Calculations on BaCaFeNbO₆ (F-43m, cubic) with GGA-PBE (remark: not the ground state; doubtful) yield a net moment of 0.50 μB/atom. With GGA-PBE, we obtain for LiV8Ag3 (P4/mmm) a largest spin moment on one atom of 0.000 μB. With GGA-PBEsol, we obtain for Cu4Mn4PAs3 (Amm2) (+2% biaxial strain in the (001) plane, other dimensions held) (remark: not the ground state) a mean distance to the nearest neighbour of 2.400 Å. Calculations on TiWCB (R3m, rhombohedral) with WC (remark: doubtful: it includes the strain energy of another functional's geometry) yield an energy of formation of -0.55 eV/atom.